hexagonal Ag₃C [P6₃22] by PET-OMat-S (machine-learned potential) → heat of formation 0.93 eV per atom
BaLaAgSe3 [P21/m] by DFT (PBEsol) → heat of formation -1.59 eV per atom
orthorhombic MnIrNiAl [Pmmm] by rMS-RPBEl (remark: doubtful: it includes the strain energy of another functional's geometry) → heat of formation -0.56 eV per atom
orthorhombic Cd₂CuHgTe₄ [Pmm2] by N12 (remark: doubtful: it includes the strain energy of another functional's geometry) → heat of formation -0.19 eV per atom
orthorhombic SrPdIrAl₅ [Imm2] by PET-OMat-S (machine-learned potential) → heat of formation -0.64 eV per atom
triclinic C₅H₉Br₄Hg₂NO₂ [P1] by GAM (remark: doubtful: it includes the strain energy of another functional's geometry) → heat of formation -0.45 eV per atom
B-type Gd₂O₃ by r2SCAN meta-GGA (remark: doubtful: it includes the strain energy of another functional's geometry) → heat of formation -3.75 eV per atom; vs experiment: formation enthalpy = -3.763 eV/atom (B form, 298 K)
orthorhombic CsRb₃P₂Br₁₀ [Pmm2] by PET-MAD-S 1.6 (machine-learned potential) → heat of formation -1.32 eV per atom
orthorhombic SbGaS₂Se [Cmc2₁] by r2SCAN meta-GGA (remark: doubtful: it includes the strain energy of another functional's geometry) → heat of formation -0.51 eV per atom
monoclinic Ta₂IrNi₈ [C2/m] by r2SCAN meta-GGA → heat of formation -0.23 eV per atom
rhombohedral InAlO₃ [R3c] by MACE-MPA-0+D3(BJ) (machine-learned potential) → heat of formation -2.48 eV per atom
HfTiTa2Si8 [P2] by PET-OMat-S (machine-learned potential) → heat of formation -0.48 eV per atom
NbCo3NiAg [Cc] by DFT (PBEsol) → heat of formation -0.05 eV per atom
hexagonal Ni₂Ge [P6̄2m] by DFT (PBEsol) → heat of formation -0.36 eV per atom; vs experiment: Ni2Ge (Pnma): formation enthalpy = -110.1 kJ/mol
monoclinic Fe₅Ni₆Ga [C2/m] by HSE06 hybrid DFT (remark: doubtful: it includes the strain energy of another functional's geometry) → heat of formation -0.24 eV per atom
rhombohedral TlGa₃Al₃Sb₇ [R3m] by PET-OMat-S+D3(BJ) (machine-learned potential) → heat of formation -0.02 eV per atom